Q: What does r2SCAN meta-GGA give for Ga₂CaAs₂ (space group R3̄m, no. 166)?
A: The average volume per atom is 23.0 Å3/atom.

Task: estimate the HSE12s+SOC result for Al₃InN₃As (space group R3m, no. 160) (+1.5% biaxial strain in the (0001) plane).
Answer: average volume per atom 14.4 Å3/atom